Within LAK on r²SCAN geometries, an O atom (bonded to 1 In and 2 Ga; 3.89 Å from the defect) at interstitial H (charge +1; as a hydroxyl; nearest metals In at 2.7 Å, In at 2.7 Å, In at 2.8 Å, Ga at 3.0 Å and Ga at 3.4 Å) in indium gallium oxide (amorphous, 1 In per 1 Ga) (remark: such values missed their lab check; a learned potential made the glass) is found to have a C_Q (e²qQ/h) of ¹⁷O of 4.79 MHz.
aqueous Ta-O scission with F⁻ as the etching species (TaO(OH)2-OTaO(OH)2 cluster for Ta2O5) (4 further explicit waters, etchant at 1 mol/L, a path on which the metal first binds the new group) was studied in r²SCAN-D4/SMD//B3LYP-D4 (remark: this method missed its lab check; the change with temperature is unreliable; the metal has fewer neighbors than in many solids, so may react far more easily than its film; the metal may hold too few waters; ωB97M-V's barriers on metals are below measured ones; forms with a further bridge, which can be much lower, were left out), where its decadic logarithm of the Eyring–Polanyi rate per bond in s⁻¹ at 80 °C with etchant at 1 mol dm⁻³ equals 4.6.